Computed values

* BaRhGe₃(100) [I4mm], 9.0 Å film: r2SCAN mean distance to the nearest neighbour 2.643 Å, distance between the film's outermost nuclei 7.044 Å, shortest distance between two atoms 2.414 Å